DFT results

1. CaMg3Hf4Co6 in No. 6: GGA-PBEsol (remark: doubtful: the average over energy may be far from the value at the Fermi level itself, and can even change the other way) DOS near EF (about ±0.4 eV) 0.741 states/eV per atom
2. Nb2Sn3Ge in Fdd2, +2.4% uniaxial strain along [001]: r²SCAN DOS near EF (about ±0.4 eV) 0.493 states/eV per atom, E_strained − E_unstrained 4.616 meV/atom, σ_uniaxial (tensile > 0) 2.425 GPa
3. Fe3NiSi4 in R3: DFT-LDA cell volume per atom 10.5 Å3/atom
4. LuGa3 in No. 221: MACE-MPA-0 (machine-learned potential) ω_max(Γ) of the simulation cell 172.7 1/cm